Simulation summary

[r²SCAN+rVV10] porous organosilicate glass (SiCOH) with two methyl groups to three Si (modelled as Si27C18O45H54), reaction Si-CH3 + HCl → Si-Cl + CH4 of one molecule with one Si-CH3 bond, at one 1.84 Å bond picked as typical, with the attacked Si bonded to 3 O and 1 C, and the leaving C to 3 H and 1 Si at angles of 111°, 111° and 112° to the bond, in the product (remark: the glass is a bond-switching model): Bader charge on the attacked Si atom = 3.21 e, Bader charge on the Cl atom of the molecule = -0.78 e